Calculated properties

| Crystal | Space group | Functional | Result |
|---|---|---|---|
| V3Rh5Pd | P63/mcm | DFT (r2SCAN) | dNN(V–Rh) 2.40 Å; Pd–Pd nearest-neighbor distance 2.66 Å; Rh–Rh nearest-neighbor distance 2.66 Å |
| CsBrF | I4/mmm, No. 139 | r2SCAN+rVV10 | energy offset between the first and second valence bands 0.00 eV |
| CeSiO4 | I41/amd | DFT (r2SCAN) | average net Bader charge per Ce atom 2.52 e; average net Bader charge per Si atom 3.31 e; average net Bader charge per O atom -1.46 e |
| Fe-Ni-Zn compound Fe3Ni4Zn | Pmmm, No. 47 | DFT (r2SCAN) | interband part of Im ε(ω) at a photon energy of 3 eV 15; interband part of Im ε(ω) at a photon energy of 5 eV 5.5 |